{"compound": "orthorhombic Y4TiSi2O9F6", "space_group": "Cmcm", "method": "r²SCAN", "bulk modulus B [GPa]": 138}
{"compound": "rhombohedral lead metaniobate", "space_group": "R3m", "method": "r²SCAN", "hole effective mass in the ab plane [m_0]": 13, "hole effective mass along c [m_0]": 0.97}
{"compound": "Na4Lu(CO3)3F", "space_group": "Cc", "method": "r²SCAN", "nearest-neighbour C–O distance [angstrom]": 1.25, "nearest-neighbour Lu–F distance [angstrom]": 2.14, "nearest-neighbour Lu–O distance [angstrom]": 2.21, "nearest-neighbour Na–F distance [angstrom]": 2.25, "nearest-neighbour Na–O distance [angstrom]": 2.25}
{"compound": "orthorhombic SrLaAgSe2S", "space_group": "Cmcm", "method": "r2SCAN+rVV10", "electron effective mass along the a axis [m_0]": 0.55, "electron effective mass along b [m_0]": 0.91, "electron effective mass along c [m_0]": 1.3}